Calculated properties

- Ti2ZnN in P63/mmc, double counting: following, bands: r2scan, kelvin: 600: r²SCAN+DMFT at 600 K, paramagnetic DMFT-calculated electronic gap of the paramagnet 0.0 eV, m*/m_band (DMFT) 1.14, DMFT-calculated electronic heat capacity coefficient per f.u. 4.4 mJ/(mol K²), DMFT local moment m_loc on long timescales 0.06 μB, DMFT instantaneous local magnetic moment 1.543 μB
- L12 PtCo3, double counting: fixed, bands: r2scan, kelvin: 600: r²SCAN+DMFT at 600 K with a fixed double counting, paramagnetic DMFT-calculated electronic gap of the paramagnet 0.0 eV
- RuMn3Ta2 in P63/mmc, No. 194: PBEsol+DMFT at 600 K with a fixed double counting, paramagnetic DMFT-calculated electronic gap of the paramagnet 0.0 eV, m*/m_band (DMFT) 1.70, DMFT-calculated electronic heat capacity coefficient per f.u. 42.7 mJ/(mol K²), largest unscreened (instantaneous) local moment along one axis within DMFT 2.25 μB, DMFT local moment m_loc on long timescales 0.92 μB
- Ni2Te3O8 in C2/c, No. 15, u: 7.0, double counting: following, bands: r2scan, kelvin: 600: r²SCAN+DMFT at 600 K with U = 7 eV, paramagnetic DMFT-calculated electronic gap of the paramagnet 4.1 eV, DMFT long-time local moment along one axis in the paramagnetic state, maximum over sites 1.86 μB, largest unscreened (instantaneous) local moment along one axis within DMFT 1.90 μB
- BiNi2Ho5 in I4/mcm, No. 140: PBEsol+DMFT at 600 K with a fixed double counting, paramagnetic (remark: 4f levels left out; 4f moments left out) DMFT-calculated electronic gap of the paramagnet 0.0 eV, m*/m_band (DMFT) 1.04, DMFT-calculated electronic heat capacity coefficient per f.u. 17.7 mJ/(mol K²), largest unscreened (instantaneous) local moment along one axis within DMFT 1.03 μB, DMFT long-time local moment along one axis in the paramagnetic state, maximum over sites 0.04 μB
- NiFe2 in P-3m1, No. 164: PBEsol+DMFT at 600 K with a fixed double counting, paramagnetic DMFT-calculated electronic gap of the paramagnet 0.0 eV, m*/m_band (DMFT) 3.82, DMFT-calculated electronic heat capacity coefficient per f.u. 75.1 mJ/(mol K²), largest unscreened (instantaneous) local moment along one axis within DMFT 2.37 μB, DMFT local moment m_loc on long timescales 1.74 μB
- Ru2SmSi2 in I4/mmm, No. 139: PBEsol+DMFT at 600 K with a fixed double counting, paramagnetic (remark: 4f levels left out; 4f moments left out) DMFT-calculated electronic gap of the paramagnet 0.0 eV, m*/m_band (DMFT) 1.06, DMFT-calculated electronic heat capacity coefficient per f.u. 5.7 mJ/(mol K²), DMFT instantaneous local magnetic moment 1.428 μB, DMFT local moment m_loc on long timescales 0.05 μB
- Ni4Cu3NaO12 in Im-3, No. 204, double counting: fixed, bands: r2scan, kelvin: 600: r²SCAN+DMFT at 600 K with a fixed double counting, paramagnetic DMFT-calculated electronic gap of the paramagnet 0.0 eV, m*/m_band (DMFT) 1.48, DMFT-calculated electronic heat capacity coefficient per f.u. 29.8 mJ/(mol K²), DMFT long-time local moment along one axis in the paramagnetic state, maximum over sites 0.27 μB, largest unscreened (instantaneous) local moment along one axis within DMFT 1.23 μB
- L11 NiCu in R-3m: r²SCAN+DMFT at 600 K with a fixed double counting, paramagnetic DMFT-calculated electronic gap of the paramagnet 0.0 eV, largest unscreened (instantaneous) local moment along one axis within DMFT 0.97 μB, DMFT long-time local moment along one axis in the paramagnetic state, maximum over sites 0.17 μB
- VW3 in Fm-3m: r²SCAN+DMFT at 600 K with a fixed double counting, paramagnetic DMFT-calculated electronic gap of the paramagnet 0.0 eV, m*/m_band (DMFT) 1.06, DMFT instantaneous local magnetic moment 1.754 μB, DMFT local moment m_loc on long timescales 0.09 μB
- NiMg2La in Cmcm, No. 63: r²SCAN+DMFT at 600 K with a fixed double counting, paramagnetic DMFT-calculated electronic gap of the paramagnet 0.0 eV, m*/m_band (DMFT) 1.05, DMFT-calculated electronic heat capacity coefficient per f.u. 5.9 mJ/(mol K²), largest unscreened (instantaneous) local moment along one axis within DMFT 0.90 μB, DMFT long-time local moment along one axis in the paramagnetic state, maximum over sites 0.02 μB
- Ga2V5C3 in R-3m, No. 166: r²SCAN+DMFT at 600 K with a fixed double counting, paramagnetic DMFT-calculated electronic gap of the paramagnet 0.0 eV, m*/m_band (DMFT) 1.21, DMFT-calculated electronic heat capacity coefficient per f.u. 14.0 mJ/(mol K²), largest unscreened (instantaneous) local moment along one axis within DMFT 1.78 μB, DMFT long-time local moment along one axis in the paramagnetic state, maximum over sites 0.15 μB